{"compound": "dried amorphous SiO2, with strained, exposed Si and 1.4 free OH per nm²", "system": "C atom (bonded to 2 H and 2 C; C-C 1.53 Å; one of 2 alike) of intact adsorbed HexSH, coverage 0.69 per nm²", "method": "HSE06 ΔSCF on r²SCAN+rVV10 geometries", "remark": "its lab check passed, but had no case like this; one small patch, and a learned potential made the glass; the surface is metastable, as it has a lower form", "EB(C 1s) (adsorbate-free surface E_vac = 0, calibrated to one experimental line) [eV]": 290.81}
{"compound": "uncovered (0001) face of ruthenium", "system": "C atom (in C2H6N; bonded to 3 H and N; one of 2 alike) of the adsorbed product of the step Ti(NMe2)4 → Ti(NMe2)3* + NMe2*, coverage = 0.99/nm2", "method": "PBEsol ΔSCF on r²SCAN+rVV10 geometries", "remark": "its lab check passed, but had no case like this; the product may have lower forms", "C 1s core-level binding energy relative to EF (calibrated against one experimental peak) [eV]": 285.17}
{"compound": "bare (100)-oriented silicon surface with asymmetric dimers in a primitive (2×2) pattern", "system": "C atom (in CH3; bonded to 3 H, and to Si of the surface) of reacted AlMe2Cl (split into CH3AlCl (on Si) and CH3 (on Si)), coverage = 0.85/nm2", "method": "r²SCAN ΔSCF on r²SCAN+rVV10 geometries", "remark": "its lab check passed, but had no case like this; other products may be lower", "EB(C 1s) (adsorbate-free surface E_vac = 0, calibrated to one experimental line) [eV]": 288.72}
{"compound": "uncovered (110) face of tungsten", "system": "C atom (bonded to 3 H and N; one of 2 alike) of intact adsorbed 1,3-dimethylimidazol-2-ylidene, coverage = 0.88/nm2", "method": "PBEsol ΔSCF on r²SCAN+rVV10 geometries", "remark": "its lab check passed, but had no case like this", "C 1s core-level binding energy relative to EF (calibrated against one experimental peak) [eV]": 286.02}
{"compound": "amorphous HfO2 surface with OH at an areal density of 6.7 nm⁻²", "system": "C atom (bonded to 3 H and N; one of 8 alike) of intact adsorbed Zr(NMe2)4, coverage = 0.84/nm2", "method": "r²SCAN ΔSCF on r²SCAN+rVV10 geometries", "remark": "its lab check passed, but had no case like this; one small patch, and a learned potential made the glass; at best metastable, as a reacted form is lower; a bond of the surface opens", "EB(C 1s) (adsorbate-free surface E_vac = 0, calibrated to one experimental line) [eV]": 290.34}
{"compound": "uncovered (110) face of molybdenum", "system": "C atom (bonded to 3 F and C; C-F 1.33 to 1.38 Å, C-C 1.50 Å) of intact adsorbed hexafluoroacetylacetone (enol), coverage = 0.89/nm2", "method": "PBEsol ΔSCF on r²SCAN+rVV10 geometries", "remark": "its lab check passed, but had no case like this", "C 1s core-level binding energy relative to EF (calibrated against one experimental peak) [eV]": 291.66}
{"compound": "uncovered (111) face of iridium", "system": "C atom (in C3H9Si; bonded to 3 H and Si; one of 3 alike) of reacted SiHMe3 (split into C3H9Si (on Ir) and H (on Ir)), coverage = 0.98/nm2", "method": "RPBE ΔSCF on r²SCAN+rVV10 geometries", "remark": "its lab check passed, but had no case like this; other products may be lower", "C 1s core-level binding energy relative to EF (calibrated against one experimental peak) [eV]": 283.04}
{"compound": "clean (001) face of TiSi2 in the C54 structure", "system": "C atom (bonded to H and 2 C, and to Ti of the surface; one of 4 alike) of intact adsorbed CoCp2, coverage = 0.64/nm2", "method": "PBEsol ΔSCF on r²SCAN+rVV10 geometries", "remark": "its lab check passed, but had no case like this; the thin slab distorts; the surface is metastable, as it has a lower form; partly dissociated, with a bond stretched by over 18%", "C 1s core-level binding energy relative to EF (calibrated against one experimental peak) [eV]": 284.44}